Simulation summary

CdS (P42/mnm, #136) by GAM → K0 45 GPa; vs experiment: CdS (hexagonal, P63mc): bulk modulus = 59 GPa (293 K, polycrystal average from single-crystal data)
In5Sn3 (P4/mmm, #123), point defect Si_In (site 1 of 3), on 1 of 20 sublattice sites by DFT (r2SCAN) → length of lattice vector a 3.517 Å, c-axis lattice parameter 17.13 Å, mean distance between the dopant and its 12 nearest neighbours 3.230 Å, volume change per atom -0.932 %
SrCaAg (I4mm), (100) surface, 7.6 Å film by DFT (r2SCAN) → mean nearest-neighbour distance 3.173 Å, slab thickness between the outermost nuclei 6.391 Å, minimum atomic pair distance r_min 3.032 Å
thortveitite-type In2Si2O7 by DD-r2SCANH → calculated largest spacing between adjacent energy levels near the Fermi level 6.425 eV, calculated HOMO-LUMO gap 6.425 eV
Ag2VAsO6 (P-1, #2), point defect Ti_As, on 1 of 4 sublattice sites by DFT (r2SCAN) → substitution energy -4.09 eV
K3H2Cl (P-3m1, #164) by GW (G0W0 from PBEsol) → calculated bandgap energy 6.03 eV
AlSn4 (Ccce, #68) by SevenNet-0 (machine-learned potential) (remark: doubtful: it relaxed to a cell whose proportions differ from the given one's by over 8%) → formation energy 0.06 eV/atom
MgHg2SSe2 (Cmc21, #36), (010)-oriented surface, 10.9 Å slab by optB86b-vdW (remark: doubtful: it includes the strain energy of another functional's geometry) → surface energy 0.39 J/m2
SnGe2 (Imma, #74), (110)-oriented surface, H-terminated 9.9 Å slab by hybrid DFT (HSE06) → EA 3.33 eV
ScFeCo2C (P4/mmm, #123), point defect V_C^{0}, 30-site supercell by DFT (r2SCAN) (remark: doubtful) → average outward displacement of the defect's nearest neighbors -0.125 Å, largest displacement of a host atom 0.378 Å
BaAu2GaAl (P4/nmm), (100) surface, 9.2 Å film by HISS → calculated bandgap energy 0.00 eV
AgCu19 (P-1, #2), point defect V_Cu^{0} (site 3 of 10), 40-site supercell by r2SCAN+SOC → average DOS within approximately ±0.4 eV of the Fermi level 0.286 states/eV per atom
SrCuO4 (P-1, #2) by SevenNet-0 (machine-learned potential) → K0 48 GPa
Sr2Ca2In2N (I41/amd, #141) by r2SCAN+D3(BJ)-ATM → average DOS within approximately ±0.4 eV of the Fermi level 0.369 states/eV per atom
InAl5P2Sb4 (P1, #1), point defect O_i^{0}, vs. pure elements, 36 atoms/cell by DFT-PBEsol → ΔEf -2.75 eV
Cs2NbClI5 (I4mm, #107), point defect V_Cl^{0}, vs. pure elements, 36 atoms/cell by DFT-PBEsol → ΔEf 2.61 eV
In2HfSiO7 (Cm) by DFT-PBEsol → K0 124 GPa
Nb2Ir9Rh (P4/mmm) by DFT (LDA) → average DOS within approximately ±0.4 eV of the Fermi level 0.784 states/eV per atom
Sn2GeSi (Pm) by DFT-PBEsol → K0 56 GPa
CdHgTe2 (P3m1), Al substituting for Cd (site 3 of 3), 1 in 9 by DFT (r2SCAN) (remark: doubtful) → substitution energy 0.54 eV
Y2RuIr3Si4 (P-4m2) by r2SCAN+SOC → average DOS within approximately ±0.4 eV of the Fermi level 0.452 states/eV per atom
K2TlPO4 (Imm2, #44), (100)-oriented surface, 5.7 Å slab by DFT (LDA) → valence band maximum below the vacuum level 3.43 eV
TaMo2 (I4/mmm, #139), point defect V_Ta^{0}, Ta-rich limit, 27-atom supercell by hybrid DFT (HSE06) (remark: doubtful: it includes the strain energy of another functional's geometry) → ΔEf 5.72 eV
CuAg5ZnO8 (Immm, #71) by PBEsol+DMFT → maximum PM-phase persistent d-shell moment 0.000 μB, largest equal-time local magnetic moment of any d shell 0.338 μB, quasiparticle mass enhancement factor m*/mb 1.000